First-principles data

[r²SCAN] ScZr5N4 (C2/m), (401) surface: work function Φ = 3.43 eV
[r²SCAN] intermetallic V4MoMn (P4/mmm, tetragonal): calculated density = 7.33 g/cm^3, E_hull (compound itself excluded from the hull) = 29 meV/atom, E_coh = 4.67 eV/atom, N(E_F) = 0.90 per eV per atom
[the study of doping limits (r²SCAN+rVV10, against HSE06's band edges)] LiGaSe2 (lithium gallium selenide) (Pna21, orthorhombic): n-type doping limit (E_CBM − E_F) = 0.62 eV, VBM-referenced Fermi energy at the hole-doping limit = 0.39 eV, max(n-type doping limit below CBM, p-type doping limit above VBM) = 0.62 eV
[r²SCANh] intermetallic ScPtAl (Pnma, orthorhombic): E_form = -1.29 eV/atom